When the (11-20) surface of layered LiCoO2 [R-3m] (8.5 Å film) is calculated with r²SCAN, the conduction band minimum below the vacuum level is 4.43 eV.
We ran GGA-PBE on γ-MoC(112̄0) [No. 187] (film thickness 5.8 Å) and found that its vacuum work function is 4.21 eV. Experiment gives MoC (phase not stated) a work function of 3.8 eV.